Calculated properties

Compound	Symmetry	Theory	Volume per atom [Å3/atom]
Zr<sub>2</sub>MoSi<sub>2</sub>	P4/mbm	r²SCAN+SOC	17.1